TiPd (P4/mmm), Cu replacing Pd (Cu_{Pd}), substituted fraction x = 1/16 by DFT (r2SCAN) -> cell parameter a 2.811 Å, lattice constant c 3.854 Å, mean dopant–neighbour distance over the 12 closest atoms 2.759 Å, volume change per atom -0.501 %
LaFeCoB2 (I-4m2) by DFT (r2SCAN) (remark: doubtful: the average over energy may be far from the value at the Fermi level itself, and can even change the other way) -> D(E) averaged from about 0.4 eV below to about 0.4 eV above EF 0.553 states/eV per atom
BiAs2SbSe2Te4 (Pm) by HSE06+D3 (remark: doubtful: the cells may differ in a second way, such as a distortion that only some of them made, so their differences needn't come from the stated change) -> ΔE_mix vs. R3m Bi3SbSe2Te4 and R3m As3SbSe2Te4 19.20 meV atom⁻¹
LaTlSSe (R3m), (11-20) surface, 6.4 Å film by N12-SX -> theoretical E_gap 2.1 eV
LaY2LuO6 (R3), Zr replacing Y (Zr_{Y}) (site 1 of 2), substituted fraction x = 1/6 by hybrid DFT (HSE06) -> theoretical largest spacing between adjacent energy levels near the Fermi level 5.163 eV, theoretical occupied-unoccupied gap 0.102 eV, net magnetic moment of the simulation cell (spin only) 1 μ_B, maximum spin magnetic moment on a single atom 0.247 μ_B
CsCl-type GdCu, (110) face, thickness t = 14.6 Å by DFT (PBEsol) -> surface energy γ 1.1 J/m^2
Y2Rh4AlGe3 (P-4m2) by M06-SX -> D(E) averaged from about 0.4 eV below to about 0.4 eV above EF 0.393 states/eV per atom
Mn (P63/mmc), Ni substituting for Mn (site 1 of 2), 16.7% Ni by TM (remark: doubtful: the average over energy may be far from the value at the Fermi level itself, and can even change the other way) -> D(E) averaged from about 0.4 eV below to about 0.4 eV above EF 1.387 states/eV per atom
La2Au4Ag3, (001)-oriented slab, ca. 7 Å thick, in the ordered crystal's own setting, outermost Au sites occupied by Cu by DFT (PBEsol) -> D(E) averaged from about 0.2 eV below to about 0.2 eV above EF 0.670 states/eV per atom
Mg2HgSe3 (Cc) by MS0 (remark: doubtful) -> hole effective mass (harmonic mean over directions) 0.522 m0
HfNiP (P-6m2) by DFT (PBEsol) -> D(E) averaged from about 0.4 eV below to about 0.4 eV above EF 0.492 states/eV per atom
Ca4FeO5 (I4/m) by hybrid DFT (HSE06) -> maximum spin magnetic moment on a single atom 3.683 μ_B
IrBiSb (P21/c) by SevenNet-0 (machine-learned potential) -> cell volume per atom 24 Å3/atom
14H-lead iodide, 2D slab, 4L by TASK -> electron affinity (EA) 2.9 eV
TiFe4In (F-43m), Ta replacing Ti (Ta_{Ti}), substituted fraction x = 1/4 by DFT (PBEsol) (remark: doubtful) -> energy of substitution 0.4 eV
cubic zirconium vanadate (Pa-3), Sb replacing Zr (Sb_{Zr}), substituted fraction x = 1/4 by DFT (PBEsol) -> energy of substitution 7.2 eV